Computed values

## HfSiO4 [I41/amd], La on Hf's site, charge +1, spin 1, about C1 symmetry, nucleus: O with 1 Si at 1.66 Å and 2 Hf at 2.19 to 2.29 Å, 2.25 Å from the atom with the most spin
HSE results
remark: the defect's images may have set the spin's place; the sign means little, as η is near 1
¹⁷O quadrupolar coupling constant CQ: 4.19 MHz
quadrupole asymmetry parameter: 0.91

## monoclinic ZrO2 [No. 14], defect pair of a niobium-on-zirconium substitution and an oxygen vacancy defect (Nb_Zr–Vac_O), charge +2, spin 1/2, on the O site with 3 Zr at a mean 2.09 Å, about C1 symmetry, nucleus: O with 1 Nb at 1.93 Å and 2 Zr at 2.18 to 2.24 Å, 1.93 Å from the atom with the most spin
PBEsol on HSE06 geometries results
remark: the sign means little, as η is near 1
¹⁷O quadrupolar coupling constant CQ: 1.52 MHz